* Al2Ge2O7 [P21/c]: r²SCAN absolute value of the nuclear quadrupole coupling constant of germanium 38.8 MHz, highest NQR transition frequency for Ge 6.15 MHz
* trigonal LiPdAlF6 [P-31c, trigonal]: r²SCAN absolute value of the nuclear quadrupole coupling constant of aluminum 0.718 MHz, highest NQR transition frequency for Al 0.215 MHz, Vzz(F) 9.17 ×10²¹ V/m², (Vxx − Vyy)/Vzz at the F site 0.62
* Cs2CuCrS4 [C2/c]: r2SCAN+rVV10 absolute value of the nuclear quadrupole coupling constant of copper 4.40 MHz, highest NQR transition frequency for Cu 2.40 MHz, Vzz(Cr) 6.92 ×10²¹ V/m², (Vxx − Vyy)/Vzz at the Cr site 0.06, absolute value of the nuclear quadrupole coupling constant of chromium 25.1 MHz, highest NQR transition frequency for Cr 12.6 MHz
* tetragonal La2Nb2O5Se2 [I4/mmm, tetragonal]: r²SCAN absolute value of the nuclear quadrupole coupling constant of niobium 28.3 MHz, highest NQR transition frequency for Nb 4.72 MHz, Vzz(Se) 5.35 ×10²¹ V/m², (Vxx − Vyy)/Vzz at the Se site 0.00
* Zr2RuPtSb2 [I-42d]: r²SCAN absolute value of the nuclear quadrupole coupling constant of ruthenium 6.15 MHz, highest NQR transition frequency for Ru 1.85 MHz, Vzz(Sb) -10.3 ×10²¹ V/m², (Vxx − Vyy)/Vzz at the Sb site 0.76, absolute value of the nuclear quadrupole coupling constant of antimony 135 MHz, highest NQR transition frequency for Sb 37.2 MHz
* HfPdAu [I4mm]: r²SCAN absolute value of the nuclear quadrupole coupling constant of palladium 95.3 MHz, highest NQR transition frequency for Pd 28.6 MHz
* orthorhombic RbTaTeO6 [Imma, orthorhombic]: r²SCAN absolute value of the nuclear quadrupole coupling constant of tantalum 1567 MHz, highest NQR transition frequency for Ta 328 MHz, Vzz(Te) 10.6 ×10²¹ V/m², (Vxx − Vyy)/Vzz at the Te site 0.43
* YbTaRu2 [P4/mmm]: r²SCAN absolute value of the nuclear quadrupole coupling constant of ruthenium 24.0 MHz, highest NQR transition frequency for Ru 7.21 MHz
* trigonal Ni3Zn2Ge [P-3m1, trigonal]: r²SCAN absolute value of the nuclear quadrupole coupling constant of germanium 9.78 MHz, highest NQR transition frequency for Ge 1.63 MHz
* trigonal CaTiTeO6 [P-31c, trigonal]: r²SCAN absolute value of the nuclear quadrupole coupling constant of oxygen 5.65 MHz, highest NQR transition frequency for O 1.67 MHz
* NaCrSnSe4 [Pm]: r2SCAN+rVV10 absolute value of the nuclear quadrupole coupling constant of chromium 2.50 MHz, highest NQR transition frequency for Cr 1.31 MHz, Vzz(Sn) 0.34 ×10²¹ V/m², (Vxx − Vyy)/Vzz at the Sn site 0.27
* tetragonal SrLaZn2 [P4/mmm, tetragonal]: r²SCAN absolute value of the nuclear quadrupole coupling constant of lanthanum 3.22 MHz, highest NQR transition frequency for La 0.689 MHz, Vzz(Zn) 1.15 ×10²¹ V/m², (Vxx − Vyy)/Vzz at the Zn site 0.71, absolute value of the nuclear quadrupole coupling constant of zinc 3.41 MHz, highest NQR transition frequency for Zn 0.945 MHz
* tetragonal Ca2Pd3AlSi4 [P-4m2, tetragonal]: r²SCAN absolute value of the nuclear quadrupole coupling constant of aluminum 3.95 MHz, highest NQR transition frequency for Al 1.18 MHz
* hexagonal Sc3Ru3SiSb2 [P-62m, hexagonal]: r²SCAN absolute value of the nuclear quadrupole coupling constant of antimony 120 MHz, highest NQR transition frequency for Sb 36.0 MHz
* orthorhombic BaCuMnTe3 [Cmcm, orthorhombic]: r2SCAN+rVV10 absolute value of the nuclear quadrupole coupling constant of copper 2.11 MHz, highest NQR transition frequency for Cu 1.13 MHz, Vzz(Mn) 1.42 ×10²¹ V/m², (Vxx − Vyy)/Vzz at the Mn site 0.32, absolute value of the nuclear quadrupole coupling constant of manganese 11.3 MHz, highest NQR transition frequency for Mn 3.33 MHz
* tetragonal Nd2MgNi2 [P4/mbm, tetragonal]: r²SCAN absolute value of the nuclear quadrupole coupling constant of nickel 14.3 MHz, highest NQR transition frequency for Ni 7.16 MHz